Calculated properties

SCAN gives CaCl2 in P42/mnm (at 6 GPa) a hole mass (harmonic mean over directions) of 1.810 m_e. DFT-r2SCAN predicts that YSc2AlN4 in I4/mmm has a hole mass (harmonic mean over directions) of 0.392 m_e. PBE+D3(BJ) predicts that ordered Ga0.875Al0.125As in Cm (remark: doubtful: the gap is so narrow that the bands may be inverted) has a hole mass (harmonic mean over directions) of 0.049 m_e. DFT (LDA) predicts that defect chalcopyrite ZnGa2Se4 in I-4 has a hole mass (harmonic mean over directions) of 0.245 m_e.